Calculated properties

According to PET-OMAD-S (machine-learned potential), V3PtB4 (space group Pmmm) (ε_biax = +3% in the (001) plane, all other strains zero) has a total energy per atom referenced to zero strain of 28.32 meV/atom and an average in-plane stress (σxx + σyy)/2 (tensile > 0) of 15.10 GPa. At the MACE-MPA-0 (machine-learned potential) level, Cs2Te3 (space group Cmc2_1) ([100] axis strained by +2%, remaining dimensions unchanged) shows a total energy per atom referenced to zero strain of 0.964 meV/atom and a uniaxial tensile stress (negative in compression) of 0.318 GPa. According to SevenNet-l3i5 (machine-learned potential), La2Pt3ZnSn4 (space group P-4m2) ((001) biaxial strain, ε = +3%) has a total energy per atom referenced to zero strain of 5.881 meV/atom and an average in-plane stress (σxx + σyy)/2 (tensile > 0) of 1.284 GPa. At the MACE-MPA-0 (machine-learned potential) level, Ag2ZnSiS4 (space group Pc) (uniaxial strain ∥ [001]: +0.5%) shows a total energy per atom referenced to zero strain of 0.077 meV/atom and a uniaxial tensile stress (negative in compression) of 0.236 GPa.